Computed values

compound; space group; functional; maximum polar-mode LO frequency ωLO [cm⁻¹]; measured
barium indium oxide (BaIn2O4); P2_1/c; r²SCAN; 714; -
Y2V2O7; P-1; r²SCAN+U and HSE06; 888; -
zirconium(IV) oxide; Pnma; r²SCAN; 736; ZrO2 (fluorite, Fm-3m): zone-centre LO phonon 680 cm⁻¹
SrCuP2O7; P21/c; r²SCAN and HSE06; 1213; -
zirconium ruthenium telluride (ZrRuTe); F-43m; r²SCAN; 267; -
Cd2Os(CN)6; P-31m; r²SCAN; 2111; -
Mg(AsF6)2; P-1; r²SCAN and r²SCAN+rVV10; 794; -
RbPbPS4; P212121; r²SCAN and r²SCAN+rVV10; 587; -
ScNb3(PO4)6; R3; r²SCAN; 1299; -
magnesium vanadium oxide (Mg4VO5); I4/m; r²SCAN+U and HSE06; 705; -
rubidium palladium selenide (Rb2PdSe2); Immm; r²SCAN and r²SCAN+rVV10; 244; -
terbium copper tin sulfide (Tb3CuSnS7); P6_3; r²SCAN; 397; -
Ba2Cu2ThS5; C2/m; r²SCAN; 337; -
AsP5; Cm; r²SCAN and r²SCAN+rVV10; 479; -
magnesium indate; Imma; r²SCAN; 656; -
tin(II) sulfate; P-1; r²SCAN and r²SCAN+rVV10; 1252; -
CoFeTa4O12; Cmmm; r²SCAN+U and PBEsol+U; 873; -
BaSr5O6; C2/m; r²SCAN; 463; -
La2MgMnO6; R-3; r²SCAN+U and HSE06; 717; -
yttrium nickel palladium oxide (Y2NiPdO6); P2_1/c; r²SCAN+U and HSE06; 668; -
La2CoTiO6; P21/c; r²SCAN+U and HSE06; 677; -
barium palladium sulfide (BaPd2S4); P2_1/m; r²SCAN; 476; -
Ag3AsO4; R3c; r²SCAN; 813; -
cesium chromium fluoride (CsCrF4); P-62m; r²SCAN+U and HSE06; 647; -